Computed values

[Al(C10H12N2O8)(OH)]2- in aqueous media (octahedral, singlet, ligand bound by 2 amine N and 3 carboxyl O; ligand, in any protonation state: ethylenediaminetetraacetate) was studied in B3LYP-D4/C-PCM with 12 explicit outer waters, where its mean bond length from Al to the ligand's carboxyl O equals 1.888 Å, its mean bond length from Al to the ligand's amine N equals 2.153 Å, its mean bond length from Al to hydroxide equals 1.791 Å, its number of hydrogen bonds donated to the outer waters equals 1 and its number of hydrogen bonds accepted from the outer waters equals 10.
the aqueous species Al(C2F3O2)(H2O)5²⁺ (octahedral, singlet, ligand bound by 1 carboxyl O; ligand, in any protonation state: trifluoroacetate) was studied in B3LYP-D4/C-PCM with 12 explicit outer waters, where its mean bond length from Al to the ligand's carboxyl O equals 1.917 Å, its mean bond length from Al to water equals 1.905 Å, its number of hydrogen bonds donated to the outer waters equals 9 and its number of hydrogen bonds accepted from the outer waters equals 1.